Relaxed structures from a DFT study of Re on Mo's site beside O on Se's site in free-standing monolayer 2H-MoSe2

They can include metastable forms and reference structures, such as a clean host or a free molecule. Learned potentials proposed many of the starting structures, and made any amorphous part.

A slab (Mo35OReSe71, charge +1), relaxed in HSE06:
108
Lattice="19.6876 0 0 -9.8438 17.05 0 0 0 19" pbc="T T F"
Se 0 1.885 7.714
Se 3.282 1.915 7.907
Se 16.406 1.915 7.907
Se -1.649 4.721 7.914
Se 1.649 4.721 7.914
Se 0 7.581 7.944
Se 9.844 13.256 7.949
Se -8.227 16.112 7.916
Se -4.92 16.107 7.94
Se 4.92 16.107 7.939
Se 8.227 16.112 7.916
Se 6.562 1.906 7.96
Se 9.844 1.904 7.974
Se 13.126 1.906 7.96
Se 4.931 4.745 7.952
Se 8.206 4.743 7.977
Se 11.482 4.743 7.977
Se 14.757 4.745 7.952
Se -3.285 7.574 7.964
Se 3.285 7.574 7.964
Se 6.566 7.583 7.978
Se 9.844 7.582 7.984
Se 13.122 7.583 7.978
Se -4.928 10.422 7.977
Se -1.643 10.421 7.97
Se 1.643 10.421 7.97
Se 4.928 10.422 7.977
Se 8.205 10.421 7.978
Se 11.483 10.421 7.978
Se -6.571 13.268 7.962
Se -3.284 13.264 7.969
Se 0 13.265 7.972
Se 3.284 13.264 7.969
Se 6.571 13.268 7.961
Se -1.641 16.111 7.969
Se 1.641 16.111 7.969
Re 0 0.12 9.486
Mo -1.541 2.773 9.499
Mo 1.541 2.773 9.499
Mo 3.255 0.021 9.56
Mo 6.545 0.011 9.607
Mo 9.844 0.009 9.621
Mo 13.142 0.011 9.607
Mo 16.433 0.021 9.56
Mo 8.196 2.847 9.623
Mo 11.492 2.847 9.623
Mo 4.897 2.85 9.594
Mo 14.791 2.85 9.594
Mo 0 5.654 9.565
Mo 3.272 5.655 9.595
Mo 6.558 5.684 9.623
Mo 9.844 5.687 9.633
Mo 13.13 5.684 9.623
Mo 16.416 5.655 9.595
Mo -4.92 8.521 9.625
Mo -1.638 8.512 9.61
Mo 1.638 8.512 9.609
Mo 4.92 8.521 9.624
Mo 8.203 8.531 9.634
Mo 11.485 8.531 9.634
Mo -6.572 11.382 9.624
Mo -3.286 11.37 9.622
Mo 0 11.367 9.62
Mo 3.286 11.37 9.622
Mo 6.572 11.382 9.624
Mo 9.844 11.381 9.623
Mo -4.936 14.225 9.607
Mo -1.645 14.216 9.619
Mo 1.645 14.216 9.619
Mo 4.936 14.225 9.607
Mo 8.225 14.242 9.594
Mo 11.462 14.242 9.594
O 0 1.872 10.517
Se 3.19 1.908 11.207
Se 16.498 1.907 11.207
Se -1.598 4.641 11.203
Se 1.598 4.641 11.203
Se 0 7.535 11.244
Se -4.961 16.13 11.242
Se 4.961 16.13 11.242
Se -8.274 16.205 11.188
Se 8.274 16.205 11.188
Se 6.531 1.902 11.259
Se 9.844 1.9 11.273
Se 13.157 1.902 11.259
Se 4.901 4.727 11.26
Se 8.196 4.737 11.279
Se 11.492 4.737 11.279
Se 14.786 4.727 11.26
Se -3.267 7.548 11.259
Se 3.267 7.548 11.258
Se 6.556 7.577 11.279
Se 9.844 7.582 11.286
Se 13.132 7.577 11.28
Se -4.925 10.424 11.272
Se -1.641 10.409 11.265
Se 1.641 10.409 11.265
Se 4.925 10.424 11.272
Se 8.205 10.433 11.279
Se 11.483 10.433 11.28
Se -6.584 13.298 11.258
Se -3.294 13.274 11.264
Se 0 13.266 11.268
Se 3.294 13.274 11.264
Se 6.585 13.298 11.257
Se 9.844 13.294 11.261
Se -1.654 16.115 11.264
Se 1.654 16.115 11.264

A slab (Mo35OReSe71, net moment 1 μB), relaxed in HSE06:
108
Lattice="19.6876 0 0 -9.8438 17.05 0 0 0 19" pbc="T T F"
Se 0 1.969 7.699
Se 3.27 1.913 7.921
Se 16.419 1.913 7.921
Se -1.654 4.757 7.922
Se 1.655 4.757 7.921
Se 6.554 1.897 7.977
Se 9.844 1.895 7.99
Se 13.134 1.896 7.977
Se 4.926 4.742 7.968
Se 8.204 4.731 7.995
Se 11.484 4.731 7.994
Se 14.761 4.742 7.968
Se -3.284 7.582 7.978
Se 0 7.599 7.957
Se 3.284 7.582 7.978
Se 6.562 7.571 7.996
Se 9.844 7.567 8.002
Se 13.125 7.571 7.996
Se -4.923 10.413 7.992
Se -1.643 10.426 7.985
Se 1.643 10.426 7.986
Se 4.922 10.412 7.992
Se 8.198 10.398 7.999
Se 11.489 10.398 7.999
Se -6.564 13.243 7.966
Se 6.564 13.242 7.966
Se 9.844 13.209 7.967
Se -3.288 13.262 7.988
Se 0 13.266 7.986
Se 3.288 13.262 7.988
Se -8.27 16.085 7.963
Se -4.939 16.099 7.954
Se -1.646 16.106 7.984
Se 1.646 16.106 7.984
Se 4.94 16.099 7.954
Se 8.271 16.085 7.964
Re 0.001 0.26 9.481
Mo -1.537 2.822 9.507
Mo 1.538 2.822 9.506
Mo 3.243 0.018 9.57
Mo 6.536 0 9.62
Mo 9.844 0.002 9.635
Mo 13.152 0 9.62
Mo 16.445 0.018 9.57
Mo 4.888 2.847 9.607
Mo 8.193 2.835 9.638
Mo 11.495 2.835 9.638
Mo 14.8 2.847 9.607
Mo -3.274 5.67 9.611
Mo 0 5.678 9.577
Mo 3.274 5.67 9.611
Mo 6.554 5.673 9.639
Mo 9.844 5.672 9.649
Mo 13.134 5.673 9.639
Mo -4.916 8.516 9.641
Mo -1.638 8.521 9.625
Mo 1.637 8.521 9.625
Mo 4.916 8.516 9.642
Mo 9.844 11.343 9.644
Mo -6.558 11.365 9.642
Mo -3.285 11.366 9.638
Mo 0 11.37 9.636
Mo 3.285 11.366 9.638
Mo 6.558 11.365 9.642
Mo 8.22 14.15 9.614
Mo -4.946 14.216 9.622
Mo -1.645 14.213 9.634
Mo 1.645 14.213 9.634
Mo 4.946 14.216 9.622
Mo 11.467 14.15 9.614
Mo 8.199 8.51 9.651
Mo 11.488 8.51 9.651
O 0 1.978 10.559
Se 3.171 1.906 11.212
Se 16.517 1.906 11.212
Se -1.6 4.67 11.219
Se 1.6 4.67 11.22
Se -8.32 16.187 11.158
Se 8.321 16.187 11.157
Se 6.52 1.893 11.269
Se 9.844 1.891 11.286
Se 13.168 1.893 11.269
Se 4.895 4.721 11.274
Se 8.193 4.723 11.293
Se 11.495 4.723 11.293
Se 14.793 4.721 11.274
Se 0 7.549 11.26
Se -3.265 7.554 11.276
Se 3.265 7.554 11.277
Se 6.552 7.563 11.295
Se 9.844 7.565 11.301
Se 13.136 7.563 11.295
Se -4.918 10.415 11.291
Se -1.64 10.414 11.282
Se 1.639 10.414 11.282
Se 4.918 10.415 11.292
Se 8.196 10.408 11.295
Se 11.491 10.409 11.295
Se 9.844 13.246 11.286
Se -6.574 13.273 11.288
Se -3.297 13.273 11.276
Se 0 13.267 11.283
Se 3.297 13.273 11.276
Se 6.573 13.272 11.289
Se -4.984 16.126 11.252
Se -1.659 16.111 11.276
Se 1.66 16.111 11.276
Se 4.984 16.126 11.252

A slab (Mo35OReSe71, charge -1), relaxed in HSE06:
108
Lattice="19.6876 0 0 -9.8438 17.05 0 0 0 19" pbc="T T F"
Se 0 2.033 7.681
Se 3.252 1.92 7.935
Se 16.435 1.92 7.936
Se -1.654 4.791 7.931
Se 1.654 4.791 7.931
Se 6.545 1.897 7.992
Se 9.844 1.896 8.003
Se 13.143 1.897 7.992
Se 4.92 4.745 7.984
Se 8.201 4.73 8.011
Se 11.487 4.73 8.012
Se 14.768 4.744 7.984
Se -3.282 7.595 7.994
Se 0 7.621 7.971
Se 3.283 7.595 7.994
Se 6.559 7.57 8.015
Se 9.844 7.564 8.023
Se 13.129 7.57 8.015
Se -4.918 10.412 8.009
Se -1.642 10.437 8
Se 1.642 10.437 8
Se 4.918 10.413 8.009
Se 8.193 10.39 8.023
Se 11.495 10.39 8.023
Se -6.556 13.228 7.971
Se 6.556 13.228 7.971
Se 9.844 13.181 7.987
Se -3.291 13.267 8.004
Se 0 13.273 7.999
Se 3.291 13.267 8.005
Se -8.312 16.059 8.009
Se -4.956 16.1 7.965
Se -1.651 16.109 7.997
Se 1.651 16.109 7.997
Se 4.956 16.1 7.965
Se 8.312 16.059 8.009
Re 0 0.374 9.466
Mo -1.522 2.865 9.517
Mo 1.522 2.865 9.516
Mo 3.227 0.017 9.576
Mo 6.527 0 9.631
Mo 9.844 0.004 9.646
Mo 13.16 0 9.631
Mo 16.46 0.017 9.576
Mo 4.878 2.849 9.619
Mo 14.81 2.849 9.619
Mo -3.271 5.686 9.626
Mo 0 5.706 9.591
Mo 3.271 5.687 9.626
Mo -1.637 8.535 9.641
Mo 1.637 8.535 9.641
Mo 8.21 14.087 9.633
Mo 11.477 14.087 9.633
Mo -4.954 14.216 9.635
Mo -1.645 14.218 9.646
Mo 1.645 14.218 9.646
Mo 4.954 14.216 9.635
Mo 8.19 2.833 9.651
Mo 11.497 2.833 9.651
Mo 6.55 5.671 9.655
Mo 9.844 5.668 9.666
Mo 13.138 5.671 9.655
Mo -4.911 8.52 9.659
Mo 4.912 8.52 9.659
Mo 8.197 8.502 9.671
Mo 11.491 8.502 9.671
Mo 9.844 11.325 9.667
Mo -6.544 11.363 9.661
Mo -3.282 11.37 9.654
Mo 0 11.38 9.65
Mo 3.282 11.37 9.654
Mo 6.544 11.363 9.661
O 0 2.061 10.61
Se -8.365 16.175 11.121
Se 8.365 16.175 11.121
Se 3.152 1.908 11.215
Se 16.536 1.908 11.215
Se -1.599 4.698 11.237
Se 1.599 4.698 11.237
Se 6.511 1.891 11.278
Se 9.844 1.89 11.297
Se 13.177 1.891 11.278
Se 4.888 4.72 11.286
Se 8.19 4.719 11.306
Se 11.498 4.719 11.306
Se 14.8 4.72 11.287
Se -3.261 7.565 11.294
Se 0 7.569 11.278
Se 3.262 7.565 11.294
Se 6.547 7.559 11.312
Se 9.844 7.559 11.319
Se 13.141 7.559 11.312
Se -4.91 10.415 11.31
Se -1.638 10.426 11.298
Se 1.638 10.426 11.299
Se 4.91 10.415 11.311
Se 8.187 10.4 11.313
Se 11.501 10.4 11.313
Se 9.844 13.221 11.309
Se -6.56 13.261 11.318
Se -3.299 13.282 11.287
Se 0 13.277 11.296
Se 3.299 13.282 11.287
Se 6.56 13.261 11.318
Se -5.004 16.132 11.26
Se -1.665 16.116 11.286
Se 1.664 16.116 11.286
Se 5.004 16.132 11.26

A slab (Mo35OReSe71, charge +1), relaxed in rev-vdW-DF2:
108
Lattice="19.8217 0 0 -9.9108 17.1661 0 0 0 19" pbc="T T F"
Se 0.001 1.894 7.69
Se 3.308 1.925 7.89
Se 6.607 1.915 7.943
Se 13.214 1.915 7.938
Se 16.516 1.925 7.885
Se -1.661 4.751 7.893
Se 1.662 4.751 7.895
Se 4.965 4.774 7.935
Se 14.857 4.774 7.93
Se -3.307 7.622 7.943
Se 0 7.628 7.924
Se 3.308 7.621 7.945
Se 9.911 13.341 7.932
Se -6.616 13.355 7.944
Se 3.307 13.351 7.948
Se 6.617 13.354 7.941
Se -8.282 16.216 7.9
Se -4.954 16.213 7.922
Se 1.652 16.217 7.948
Se 4.954 16.213 7.918
Se 8.284 16.216 7.898
Se 9.91 1.914 7.954
Se 8.261 4.772 7.958
Se 11.559 4.772 7.956
Se 6.611 7.63 7.958
Se 9.91 7.63 7.963
Se 13.21 7.631 7.956
Se -4.962 10.49 7.958
Se -1.655 10.489 7.95
Se 1.655 10.488 7.95
Se 4.962 10.488 7.957
Se 8.261 10.487 7.958
Se 11.561 10.488 7.958
Se -3.308 13.352 7.951
Se -0.001 13.353 7.952
Se -1.653 16.218 7.95
Re 0.001 0.119 9.489
Mo -1.553 2.788 9.5
Mo 1.554 2.788 9.502
Mo 3.278 0.019 9.564
Mo 6.59 0.008 9.612
Mo 9.911 0.006 9.623
Mo 13.232 0.008 9.608
Mo 16.543 0.02 9.56
Mo 4.933 2.866 9.601
Mo 8.252 2.863 9.627
Mo 11.57 2.863 9.624
Mo 14.89 2.866 9.595
Mo 0 5.688 9.566
Mo 3.295 5.691 9.601
Mo 6.603 5.719 9.628
Mo 9.911 5.722 9.635
Mo 13.219 5.719 9.624
Mo 16.527 5.691 9.597
Mo -1.649 8.566 9.611
Mo 1.649 8.566 9.612
Mo 4.954 8.575 9.628
Mo 8.259 8.584 9.636
Mo 11.563 8.584 9.635
Mo 14.868 8.575 9.626
Mo -3.309 11.444 9.625
Mo 0 11.441 9.622
Mo 3.308 11.444 9.624
Mo 6.617 11.455 9.627
Mo 9.911 11.452 9.627
Mo 13.204 11.455 9.627
Mo -4.97 14.319 9.612
Mo -1.657 14.31 9.622
Mo 1.657 14.31 9.62
Mo 4.971 14.319 9.608
Mo 8.281 14.332 9.598
Mo 11.54 14.333 9.6
O -0.001 1.878 10.535
Se 3.212 1.918 11.234
Se 16.609 1.918 11.23
Se -1.61 4.668 11.226
Se 1.608 4.668 11.229
Se -8.331 16.312 11.214
Se 8.33 16.312 11.211
Se 6.577 1.912 11.287
Se 9.912 1.91 11.298
Se 13.246 1.912 11.282
Se 4.936 4.756 11.288
Se 8.253 4.766 11.305
Se 11.57 4.766 11.303
Se 14.886 4.756 11.283
Se -3.29 7.596 11.283
Se -0.001 7.582 11.268
Se 3.289 7.597 11.285
Se 6.602 7.625 11.305
Se 9.911 7.629 11.31
Se 13.221 7.624 11.303
Se -4.959 10.49 11.297
Se -1.652 10.476 11.289
Se 1.652 10.477 11.289
Se 4.959 10.492 11.297
Se 8.261 10.499 11.305
Se 11.561 10.498 11.305
Se -6.63 13.384 11.285
Se -3.317 13.361 11.29
Se 0.001 13.353 11.292
Se 3.317 13.362 11.288
Se 6.629 13.385 11.283
Se 9.91 13.378 11.287
Se -4.996 16.237 11.27
Se -1.664 16.221 11.29
Se 1.666 16.222 11.288
Se 4.996 16.238 11.265

A slab (Mo80OReSe161, charge +1), relaxed in r2SCAN+rVV10:
243
Lattice="29.733 0 0 -14.8665 25.7495 0 0 0 19" pbc="T T F"
Se 0 1.891 7.687
Se 3.305 1.925 7.888
Se 6.606 1.915 7.95
Se 26.428 1.925 7.888
Se -1.661 4.748 7.895
Se 1.66 4.748 7.895
Se 4.965 4.773 7.94
Se 24.768 4.773 7.94
Se 0 7.625 7.932
Se 14.866 21.926 7.937
Se -13.241 24.802 7.898
Se -9.911 24.798 7.926
Se 9.911 24.798 7.926
Se 13.242 24.802 7.898
Se 9.91 1.913 7.978
Se 13.214 1.911 7.989
Se 16.519 1.911 7.989
Se 19.823 1.913 7.978
Se 23.127 1.915 7.95
Se 8.263 4.772 7.973
Se 11.564 4.771 7.989
Se 14.867 4.771 7.994
Se 18.169 4.772 7.989
Se 21.47 4.772 7.974
Se -3.306 7.618 7.954
Se 3.306 7.618 7.954
Se 6.611 7.63 7.974
Se 9.913 7.631 7.989
Se 13.216 7.631 7.996
Se 16.518 7.631 7.996
Se 19.82 7.631 7.99
Se 23.122 7.63 7.975
Se -4.957 10.484 7.981
Se -1.654 10.484 7.97
Se 1.653 10.484 7.969
Se 4.957 10.484 7.98
Se 8.261 10.49 7.99
Se 11.564 10.491 7.996
Se 14.867 10.491 7.999
Se 18.169 10.491 7.997
Se 21.472 10.49 7.991
Se -6.61 13.349 7.991
Se -3.306 13.347 7.986
Se 0 13.348 7.983
Se 3.306 13.348 7.985
Se 6.61 13.349 7.991
Se 9.913 13.351 7.995
Se 13.215 13.351 7.997
Se 16.517 13.351 7.997
Se 19.82 13.351 7.995
Se -8.264 16.213 7.991
Se -4.959 16.211 7.99
Se -1.653 16.211 7.989
Se 1.653 16.211 7.989
Se 4.959 16.212 7.99
Se 8.264 16.213 7.991
Se 11.565 16.211 7.99
Se 14.866 16.21 7.99
Se 18.167 16.211 7.99
Se -9.92 19.077 7.98
Se -6.613 19.075 7.984
Se -3.306 19.074 7.988
Se 0 19.074 7.99
Se 3.306 19.074 7.988
Se 6.613 19.075 7.984
Se 9.92 19.077 7.98
Se 13.217 19.07 7.974
Se 16.516 19.07 7.973
Se -11.574 21.941 7.95
Se -8.264 21.937 7.966
Se -4.958 21.937 7.98
Se -1.653 21.937 7.988
Se 1.653 21.937 7.988
Se 4.958 21.937 7.98
Se 8.264 21.937 7.966
Se 11.574 21.941 7.95
Se -6.61 24.801 7.966
Se -3.305 24.8 7.983
Se 0 24.799 7.988
Se 3.305 24.8 7.983
Se 6.61 24.801 7.966
Mo 3.273 0.021 9.548
Mo 26.46 0.021 9.548
Re 0 0.121 9.469
Mo -1.55 2.785 9.483
Mo 1.55 2.785 9.483
Mo 6.582 0.01 9.605
Mo 9.899 0.006 9.633
Mo 13.211 0.003 9.644
Mo 16.522 0.003 9.644
Mo 19.834 0.006 9.633
Mo 23.151 0.01 9.605
Mo 4.926 2.864 9.587
Mo 8.244 2.862 9.625
Mo 11.556 2.863 9.643
Mo 14.867 2.863 9.648
Mo 18.177 2.863 9.643
Mo 21.489 2.862 9.626
Mo 24.807 2.864 9.587
Mo 0 5.681 9.554
Mo 3.29 5.684 9.588
Mo 6.598 5.715 9.622
Mo 9.906 5.721 9.642
Mo 19.827 5.721 9.643
Mo 23.135 5.715 9.623
Mo 26.443 5.685 9.589
Mo -4.947 8.565 9.628
Mo -1.647 8.556 9.609
Mo 1.647 8.556 9.608
Mo 4.947 8.565 9.627
Mo 8.255 8.578 9.643
Mo 21.478 8.578 9.644
Mo -6.605 11.437 9.645
Mo -3.301 11.431 9.635
Mo 0 11.428 9.63
Mo 3.302 11.431 9.635
Mo 6.605 11.436 9.644
Mo -8.261 14.306 9.65
Mo -4.956 14.301 9.646
Mo -1.652 14.298 9.642
Mo 1.652 14.298 9.642
Mo 4.956 14.301 9.645
Mo 8.261 14.306 9.649
Mo -9.918 17.174 9.644
Mo -6.613 17.17 9.645
Mo -3.307 17.166 9.646
Mo 0 17.165 9.645
Mo 3.307 17.166 9.645
Mo 6.613 17.17 9.645
Mo 9.918 17.174 9.644
Mo 13.217 17.174 9.643
Mo 16.516 17.174 9.643
Mo -8.272 20.038 9.633
Mo -4.963 20.033 9.641
Mo -1.654 20.03 9.645
Mo 1.654 20.03 9.645
Mo 4.963 20.033 9.641
Mo 8.272 20.038 9.633
Mo 11.578 20.048 9.626
Mo 14.866 20.042 9.622
Mo 18.155 20.048 9.626
Mo -9.932 22.908 9.604
Mo -6.621 22.898 9.627
Mo -3.311 22.893 9.64
Mo 0 22.892 9.645
Mo 3.311 22.893 9.64
Mo 6.621 22.898 9.627
Mo 9.932 22.908 9.604
Mo 13.239 22.923 9.586
Mo 16.494 22.923 9.586
Mo 13.213 5.722 9.651
Mo 16.52 5.722 9.651
Mo 11.561 8.582 9.652
Mo 14.866 8.583 9.655
Mo 18.172 8.582 9.652
Mo 9.91 11.443 9.652
Mo 13.214 11.445 9.655
Mo 16.518 11.445 9.655
Mo 19.823 11.443 9.652
Mo 11.564 14.308 9.652
Mo 14.866 14.308 9.653
Mo 18.169 14.308 9.652
O 0 1.875 10.509
Se 3.204 1.917 11.203
Se 26.529 1.917 11.203
Se -1.605 4.659 11.199
Se 1.605 4.659 11.199
Se 0 7.568 11.247
Se -9.962 24.826 11.243
Se 9.962 24.826 11.243
Se -13.292 24.904 11.181
Se 13.293 24.904 11.181
Se 6.565 1.912 11.263
Se 9.892 1.91 11.291
Se 13.209 1.909 11.302
Se 16.524 1.909 11.302
Se 19.841 1.91 11.291
Se 23.168 1.912 11.264
Se 4.928 4.75 11.261
Se 8.243 4.763 11.288
Se 11.555 4.767 11.303
Se 14.866 4.768 11.308
Se 18.177 4.767 11.304
Se 21.49 4.763 11.289
Se 24.805 4.75 11.262
Se -3.284 7.582 11.265
Se 3.284 7.582 11.264
Se 6.594 7.615 11.289
Se 9.904 7.625 11.303
Se 13.212 7.628 11.31
Se 16.52 7.628 11.311
Se 19.829 7.625 11.304
Se 23.139 7.615 11.29
Se -4.947 10.47 11.293
Se -1.647 10.458 11.28
Se 1.647 10.458 11.279
Se 4.947 10.469 11.292
Se 8.254 10.484 11.304
Se 11.56 10.489 11.311
Se 14.866 10.49 11.313
Se 18.173 10.489 11.311
Se 21.479 10.484 11.304
Se -6.606 13.346 11.303
Se -3.302 13.338 11.297
Se 0 13.334 11.294
Se 3.302 13.338 11.297
Se 6.606 13.346 11.303
Se 9.91 13.352 11.308
Se 13.215 13.355 11.311
Se 16.518 13.355 11.311
Se 19.822 13.352 11.309
Se -8.265 16.219 11.303
Se -4.959 16.212 11.302
Se -1.653 16.207 11.3
Se 1.653 16.207 11.3
Se 4.959 16.212 11.301
Se 8.265 16.219 11.302
Se 11.566 16.221 11.304
Se 14.866 16.222 11.304
Se 18.167 16.221 11.304
Se -9.927 19.094 11.29
Se -6.62 19.084 11.296
Se -3.31 19.077 11.3
Se 0 19.075 11.301
Se 3.31 19.077 11.299
Se 6.62 19.084 11.296
Se 9.927 19.094 11.29
Se 13.22 19.094 11.289
Se 16.513 19.094 11.289
Se -4.971 21.945 11.292
Se -1.657 21.939 11.299
Se 1.657 21.939 11.299
Se 4.971 21.945 11.292
Se -11.593 21.98 11.262
Se -8.285 21.957 11.277
Se 8.285 21.957 11.277
Se 11.593 21.98 11.262
Se 14.867 21.972 11.261
Se -6.637 24.809 11.277
Se -3.316 24.802 11.296
Se 0 24.799 11.301
Se 3.316 24.801 11.295
Se 6.637 24.809 11.277

A slab (Mo35OReSe71, net moment 1 μB), relaxed in rev-vdW-DF2:
108
Lattice="19.8217 0 0 -9.9108 17.1661 0 0 0 19" pbc="T T F"
Se 0 1.961 7.677
Se 3.297 1.931 7.898
Se 16.525 1.931 7.898
Se -1.666 4.785 7.9
Se 1.666 4.785 7.899
Se 4.961 4.777 7.946
Se 14.86 4.778 7.946
Se 0 7.648 7.934
Se -6.606 13.34 7.942
Se 6.606 13.34 7.941
Se 9.911 13.313 7.942
Se -8.313 16.197 7.934
Se -4.968 16.213 7.932
Se 4.968 16.213 7.931
Se 8.315 16.198 7.935
Se 6.602 1.914 7.954
Se 9.911 1.912 7.967
Se 13.22 1.914 7.954
Se 8.261 4.769 7.972
Se 11.561 4.769 7.972
Se -3.307 7.634 7.955
Se 3.307 7.634 7.955
Se 6.608 7.629 7.973
Se 9.911 7.626 7.979
Se 13.214 7.629 7.974
Se -4.957 10.488 7.97
Se -1.654 10.497 7.963
Se 1.653 10.497 7.962
Se 4.957 10.488 7.97
Se 8.256 10.478 7.975
Se 11.566 10.478 7.975
Se -3.308 13.354 7.964
Se 0 13.358 7.963
Se 3.308 13.354 7.964
Se -1.656 16.219 7.961
Se 1.656 16.219 7.961
Re 0 0.231 9.479
Mo -1.549 2.832 9.506
Mo 1.549 2.833 9.505
Mo 3.269 0.025 9.568
Mo 6.583 0.006 9.62
Mo 9.911 0.006 9.635
Mo 13.239 0.006 9.62
Mo 16.553 0.025 9.567
Mo 4.926 2.868 9.608
Mo 8.25 2.859 9.638
Mo 11.572 2.859 9.638
Mo 14.896 2.868 9.608
Mo -3.294 5.71 9.611
Mo 0 5.712 9.574
Mo 3.294 5.71 9.61
Mo 6.601 5.717 9.639
Mo 9.911 5.719 9.649
Mo 13.221 5.717 9.639
Mo -4.949 8.577 9.641
Mo -1.649 8.577 9.624
Mo 1.649 8.577 9.624
Mo 4.949 8.577 9.64
Mo 8.257 8.577 9.65
Mo -3.306 11.446 9.637
Mo 0 11.449 9.634
Mo 3.306 11.446 9.637
Mo 9.911 11.432 9.642
Mo -6.605 11.453 9.641
Mo 6.604 11.452 9.64
Mo -4.977 14.315 9.621
Mo -1.655 14.312 9.633
Mo 1.655 14.312 9.633
Mo 4.977 14.315 9.62
Mo 8.269 14.26 9.612
Mo 11.552 14.26 9.612
Mo 11.565 8.577 9.65
O -0.001 1.965 10.563
Se 3.197 1.924 11.234
Se 16.625 1.923 11.235
Se -1.61 4.696 11.24
Se 1.611 4.696 11.24
Se -8.367 16.3 11.183
Se 8.367 16.301 11.182
Se 6.569 1.91 11.293
Se 9.911 1.908 11.309
Se 13.253 1.91 11.292
Se 4.93 4.757 11.295
Se 8.25 4.762 11.315
Se 11.572 4.761 11.315
Se 14.892 4.757 11.295
Se -3.287 7.607 11.299
Se 0 7.597 11.28
Se 3.287 7.607 11.298
Se 6.598 7.622 11.316
Se 9.911 7.625 11.323
Se 13.224 7.622 11.317
Se -4.953 10.49 11.312
Se -1.65 10.485 11.303
Se 1.65 10.485 11.303
Se 4.953 10.49 11.311
Se 8.254 10.49 11.316
Se 11.568 10.49 11.316
Se -6.617 13.371 11.31
Se -3.318 13.366 11.298
Se 0 13.359 11.305
Se 3.318 13.366 11.297
Se 6.617 13.371 11.309
Se 9.911 13.351 11.305
Se -5.014 16.24 11.273
Se -1.67 16.224 11.298
Se 1.67 16.224 11.298
Se 5.015 16.24 11.272
